A Hg dopant on a Hf site (HgHf) in monoclinic HfO2 [P2_1/c] (spin state with total moment 1 μB for defect charge -3 and 0 μB for defect charge -4, metastable form of the defect at charge -3) was studied in r²SCAN (remark: one charge is never the lowest (negative U); it has rearranged away from the named sites; such values missed their lab check), where its Franck–Condon shift d_FC in charge state -3, from the geometry of charge state -4 equals 1.22 eV, its Huang–Rhys factor on the q = -3 potential energy surface, starting from the q = -4 structure equals 73, its effective mode energy in charge state -3, one-dimensional -3/-4 configuration coordinate equals 13 meV, its Franck–Condon shift d_FC in charge state -4, from the geometry of charge state -3 equals 1.45 eV, its Huang–Rhys factor on the q = -4 potential energy surface, starting from the q = -3 structure equals 69 and its effective mode energy in charge state -4, one-dimensional -3/-4 configuration coordinate equals 18 meV.